{"formula": "amorphous InGaZnO4", "case": "O atom (bonded to 1 In and 2 Ga; 2.63 Å from the defect) at an O vacancy (charge +2; the missing O was bonded to 2 Ga and 1 Zn; nearest metals Zn at 1.6 Å, Ga at 2.3 Å, Ga at 2.3 Å, Ga at 2.6 Å and Ga at 3.2 Å)", "xc": "LAK on r2SCAN geometries", "remark": "such values missed their lab check; a learned potential made the glass", "C_Q (e²qQ/h) of ¹⁷O [MHz]": 4.26}
{"formula": "α-cristobalite SiO2(101) with 4.9 single silanols per nm²", "case": "band of the symmetric C-H stretch of CH3 bonded to C (2 modes per cell) at the reacting site after the step O-H* + Hf(MeCp)2Me(OMe) → O-Hf(MeCp)2(OMe)* + CH4, 1.6 nm² cell", "xc": "r2SCAN+rVV10", "remark": "such values missed their lab check in r2SCAN+rVV10; the product may have lower forms", "intensity-weighted harmonic frequency ΣI_iω_i/ΣI_i [1/cm]": 3023, "anharmonic vibrational frequency in the Morse approximation [1/cm]": 2897, "ω_harm (D in place of H) [1/cm]": 2176}